We ran PBE on the (001) face of Cu3Al2 intermetallic [C2/m] (8.6-Å-thick slab) and found that its average DOS within approximately ±0.2 eV of the Fermi level is 0.335 states/eV per atom.
When the (0001) D019 WCo3 surface (8.2-Å-thick slab) is calculated with AM05, the average DOS within approximately ±0.2 eV of the Fermi level is 1.052 states/eV per atom, the spin polarization near the Fermi level is -50.61 % and the largest local magnetic moment (spin contribution) is 0.629 Bohr magnetons.
We ran PBEsol on the (11-20) face of vanadium niobium nitride (VNbN2) [P3m1] (9.3-Å-thick slab) and found that its average DOS within approximately ±0.2 eV of the Fermi level is 0.755 states/eV per atom.
When the (100) face of platinum palladium silicide (PtPdSi2) [Pmn21] (3.5-Å-thick slab) is calculated with PBEsol, the average DOS within approximately ±0.2 eV of the Fermi level is 0.639 states/eV per atom.
When the (111) L12 AlFe3 surface (6.2-Å-thick slab) is calculated with LDA, the average DOS within approximately ±0.2 eV of the Fermi level is 1.074 states/eV per atom and the largest local magnetic moment (spin contribution) is 2.477 Bohr magnetons.
When MnNi2Al intermetallic [Fm-3m] is calculated with PBEsol, the average DOS within approximately ±0.2 eV of the Fermi level is 0.665 states/eV per atom, the mean carrier speed at the Fermi energy is 4.263 10⁵ m/s, the spin polarization near the Fermi level is -32.98 % and the largest local magnetic moment (spin contribution) is 3.260 Bohr magnetons.
We ran PBEsol on the (100) surface of Ir2NiSi6 [I4/mmm] (3.9 Å film) (remark: doubtful) and found that its average DOS within approximately ±0.2 eV of the Fermi level is 0.454 states/eV per atom.
When a sheet of LaI2 [I4/mmm] (3 layers) is calculated with LDA (VWN), the average DOS within approximately ±0.2 eV of the Fermi level is 0.413 states/eV per atom.